Calculated properties

With r2SCAN+rVV10, we obtain for a single Mg adatom on free-standing monolayer h-BN containing a B monovacancy with its 3 edge atoms substituted by O (remark: not checked against measurements) an E$_b$ for penetration through the sheet, from the landing site of 2.62 eV.
Calculations on single Sb atom on freestanding 1H-MoSe$_2$ monolayer with one Se vacancy in the top Se layer with HSE06+rVV10 on r2SCAN+rVV10 geometries (remark: not checked against measurements) yield a crossing barrier from the upper face to the lower face, with the landed adatom as initial state of 6.52 eV and a permeation barrier through the sheet from the lower side, relative to the adsorption site where the atom lands of 3.01 eV.
Calculations on one gold atom on an unsupported 1T-phase PtSe$_2$ monolayer with one selenium vacancy on the upper side with rev-vdW-DF2 on r2SCAN+rVV10 geometries (remark: not checked against measurements; from below, a trap on the path costs more to leave) yield a crossing barrier from the upper face to the lower face, with the landed adatom as initial state of 2.37 eV and a permeation barrier through the sheet from the lower side, relative to the adsorption site where the atom lands of 0.69 eV.
With r2SCAN+rVV10, we obtain for a single Au adatom on free-standing pristine monolayer 1H-WSe$_2$ under 6% biaxial tensile strain (remark: not checked against measurements) an E$_b$ for penetration through the sheet, from the landing site of 1.18 eV.
Calculations on Ag adatom on a free-standing h-BN monolayer with a 21.8° 5-7 grain boundary with N-N bonds with r2SCAN+rVV10 (remark: not checked against measurements) yield a crossing barrier from the upper face to the lower face, with the landed adatom as initial state of 4.81 eV and a permeation barrier through the sheet from the lower side, relative to the adsorption site where the atom lands of 4.79 eV.
Calculations on single Pt atom on freestanding 1H-MoSe$_2$ monolayer with an Se divacancy formed by removing the top and bottom Se atoms of one column with r2SCAN+rVV10 (remark: not checked against measurements; the top is a crossing of two electronic states; leaving the opening costs more) yield an E$_b$ for penetration through the sheet, from the landing site of 1.35 eV.
With rev-vdW-DF2 on r2SCAN+rVV10 geometries, we obtain for single Nb atom on freestanding monolayer h-BN with a divacancy (remark: not checked against measurements; leaving the opening costs more) an E$_b$ for penetration through the sheet, from the landing site of 1.08 eV.
With r2SCAN+rVV10, we obtain for single Cd atom on freestanding monolayer h-BN with a tetravacancy (one N and its three nearest neighbours missing) (remark: not checked against measurements; the atom falls into the opening, which then holds it; leaving the opening costs more) an E$_b$ for penetration through the sheet, from the landing site of 0.00 eV.
Calculations on a single Re atom on unsupported graphene with a 5-7-7-5 Stone-Wales defect with RPBE on r2SCAN+rVV10 geometries (remark: not checked against measurements) yield an E$_b$ for penetration through the sheet, from the landing site of 3.21 eV.
With HSE06+rVV10 on r2SCAN+rVV10 geometries, we obtain for one Nb atom on a free-standing pristine TiS$_2$ monolayer with the octahedral 1T structure (remark: not checked against measurements; a trap on the path costs more to leave) an E$_b$ for penetration through the sheet, from the landing site of 0.98 eV.
Calculations on one C atom on free-standing monolayer h-BN with a divacancy with rev-vdW-DF2 on r2SCAN+rVV10 geometries (remark: r2SCAN+rVV10 missed the one such barrier measured; only between two bound sites, not for getting free; the top is a crossing of two spin states, not a saddle; partly strain, at r2SCAN+rVV10's lattice constant) yield a ΔE‡ for passage through the sheet (from the landing site) of 0.84 eV.
With HSE06+rVV10 on r2SCAN+rVV10 geometries, we obtain for single Bi atom on unsupported 1H-phase WSe$_2$ monolayer with one substitutional O at an upper-face Se site (remark: not checked against measurements; assumes that the spin changes freely) a crossing barrier from the upper face to the lower face, with the landed adatom as initial state of 5.77 eV and a permeation barrier through the sheet from the lower side, relative to the adsorption site where the atom lands of 5.60 eV.
With rev-vdW-DF2 on r2SCAN+rVV10 geometries, we obtain for Ir single atom + 2 V_Se2 (adjacent columns) in free-standing 1H-MoSe$_2$ monolayer (remark: not checked against measurements; leaving the opening costs more) an E$_b$ for penetration through the sheet, from the landing site of 0.41 eV.
With RPBE on r2SCAN+rVV10 geometries, we obtain for one W adatom on freestanding perfect h-BN monolayer with the in-plane lattice expanded by 4% biaxially (remark: not checked against measurements; assumes that the spin changes freely) an E$_b$ for penetration through the sheet, from the landing site of 3.22 eV.
With RPBE on r2SCAN+rVV10 geometries, we obtain for single In atom on freestanding 1H-MoTe$_2$ monolayer with one Te vacancy in the top Te layer (remark: not checked against measurements; assumes that the spin changes freely) a crossing barrier from the upper face to the lower face, with the landed adatom as initial state of 3.36 eV and a permeation barrier through the sheet from the lower side, relative to the adsorption site where the atom lands of 2.75 eV.
With r2SCAN+rVV10, we obtain for one K atom on unsupported monolayer h-BN with a hole formed by removing one N and its three neighbours, its 6 rim atoms replaced with O (remark: not checked against measurements; leaving the opening costs more) an E$_b$ for penetration through the sheet, from the landing site of 0.17 eV.
With RPBE on r2SCAN+rVV10 geometries, we obtain for a single Cu adatom on free-standing pristine monolayer 1H-MoS$_2$ under 4% biaxial tensile strain (remark: not checked against measurements) an E$_b$ for penetration through the sheet, from the landing site of 2.91 eV.
With RPBE on r2SCAN+rVV10 geometries, we obtain for one Na atom on free-standing graphene with a single C vacancy (remark: not checked against measurements) an E$_b$ for penetration through the sheet, from the landing site of 5.79 eV.
With rev-vdW-DF2 on r2SCAN+rVV10 geometries, we obtain for single Cr atom on freestanding pristine monolayer WS$_2$ in the 1H phase (remark: not checked against measurements; assumes that the spin changes freely) an E$_b$ for penetration through the sheet, from the landing site of 2.76 eV.
Calculations on single V atom on S-deficient freestanding monolayer 1T-HfS$_2$, with a closest pair of S atoms removed from the top and bottom surfaces with r2SCAN+rVV10 (remark: not checked against measurements) yield an E$_b$ for penetration through the sheet, from the landing site of 1.96 eV.
Calculations on one Ir atom on a free-standing pristine HfSe$_2$ monolayer with the octahedral 1T structure with r2SCAN+rVV10 (remark: not checked against measurements) yield an E$_b$ for penetration through the sheet, from the landing site of 1.10 eV.
Calculations on lone Pb atom on a substrate-free pristine GaS single layer with r2SCAN+rVV10 (remark: not checked against measurements; assumes that the spin changes freely) yield an E$_b$ for penetration through the sheet, from the landing site of 2.97 eV.
Calculations on one Re atom on free-standing 1L 1H-MoS$_2$ with a 21.8°-misoriented 5-7 tilt boundary with Mo-Mo bonds with rev-vdW-DF2 on r2SCAN+rVV10 geometries (remark: not checked against measurements; the saddle is unconfirmed; leaving the opening costs more) yield an E$_b$ for penetration through the sheet, from the landing site of 0.73 eV.
With HSE06+rVV10 on r2SCAN+rVV10 geometries, we obtain for one Zr atom on unsupported perfect graphene (remark: not checked against measurements; assumes that the spin changes freely) an E$_b$ for penetration through the sheet, from the landing site of 7.57 eV.
Calculations on single Fe atom on freestanding pristine monolayer MoTe$_2$ in the 1H phase with r2SCAN+rVV10 (remark: not checked against measurements; a trap on the path costs more to leave; assumes that the spin changes freely) yield an E$_b$ for penetration through the sheet, from the landing site of 0.76 eV.
Calculations on a single Fe atom on unsupported graphene with a 5-7-7-5 Stone-Wales defect with RPBE on r2SCAN+rVV10 geometries (remark: not checked against measurements; assumes that the spin changes freely) yield an E$_b$ for penetration through the sheet, from the landing site of 2.58 eV.
With r2SCAN+rVV10, we obtain for one Co atom on free-standing monolayer 1H-MoTe2 with O in place of one Te of the upper face (remark: not checked against measurements) a crossing barrier from the upper face to the lower face, with the landed adatom as initial state of 0.95 eV, a permeation barrier through the sheet from the lower side, relative to the adsorption site where the atom lands of 0.26 eV and a barrier to cross the sheet from its most stable binding site of 1.10 eV.
Calculations on Ti adatom on a free-standing h-BN monolayer with a 21.8° 5-7 grain boundary with N-N bonds with r2SCAN+rVV10 (remark: not checked against measurements; a lower path may be missing; a trap on the path costs more to leave; from below, a trap on the path costs more to leave; the highest hop lies on one face, not in the crossing) yield a crossing barrier from the upper face to the lower face, with the landed adatom as initial state of 0.65 eV and a permeation barrier through the sheet from the lower side, relative to the adsorption site where the atom lands of 0.68 eV.
Calculations on one copper atom on free-standing graphene with a single carbon vacancy whose 3 rim atoms are replaced by nitrogen with rev-vdW-DF2 on r2SCAN+rVV10 geometries (remark: not checked against measurements; leaving the opening costs more) yield an E$_b$ for penetration through the sheet, from the landing site of 1.20 eV.
With rev-vdW-DF2 on r2SCAN+rVV10 geometries, we obtain for Ru adatom on a free-standing h-BN monolayer with a 21.8° 5-7 grain boundary with N-N bonds (remark: not checked against measurements; the highest hop lies on one face, not in the crossing) a crossing barrier from the upper face to the lower face, with the landed adatom as initial state of 0.96 eV and a permeation barrier through the sheet from the lower side, relative to the adsorption site where the atom lands of 1.98 eV.
With rev-vdW-DF2 on r2SCAN+rVV10 geometries, we obtain for one Na atom on a free-standing pristine HfSe$_2$ monolayer with the octahedral 1T structure (remark: not checked against measurements; may not be converged) an E$_b$ for penetration through the sheet, from the landing site of 4.06 eV.
With HSE06+rVV10 on r2SCAN+rVV10 geometries, we obtain for single Nb atom on freestanding pristine monolayer MoS$_2$ in the 1H phase (remark: not checked against measurements; a trap on the path costs more to leave; assumes that the spin changes freely) an E$_b$ for penetration through the sheet, from the landing site of 1.61 eV.